Formula  Space group  Functional  Result  experiment
Zr2Mo2C3  C2/m  phonons alone in r²SCAN, at 300 K  mean free path of electrons at 300 K 5.2 nm; phonon-limited resistivity at 300 K 31.83 μΩ cm  -
tetragonal Ta5Si3  -  the Boltzmann equation for a metal (on r²SCAN's electron-phonon coupling, with PBEsol's spin-orbit correction)  mean free path of electrons at 300 K 6.0 nm; phonon-limited resistivity at 300 K 32.25 μΩ cm; resistivity at 300 K of a square wire 8 nm wide in r2SCAN, with any correction for spin-orbit coupling 53.5 μΩ cm; Drude lifetime of the electrons at 300 K in r2SCAN, with any correction for spin-orbit coupling 11.6 fs; ratio of the highest to the lowest resistivity by direction in r2SCAN, with any correction for spin-orbit coupling 1.06; phonon-limited resistivity at 300 K along the best direction in r2SCAN, with any correction for spin-orbit coupling 31.66 μΩ cm  resistivity 108 μΩ cm
Pd5Ag4  I4/mmm  phonons alone in r²SCAN, at 300 K  mean free path of electrons at 300 K 32.9 nm; phonon-limited resistivity at 300 K 3.86 μΩ cm  -
EuGe2-type SrGe2  -  phonons alone in PBEsol, at 300 K  mean free path of electrons at 300 K 16.9 nm  -